Simulation summary

r2SCAN+rVV10 run on Sc7AlN8 [Cmmm, #65] (remark: doubtful: it includes the strain energy of another functional's geometry) finished: formation energy = -2.14 eV/atom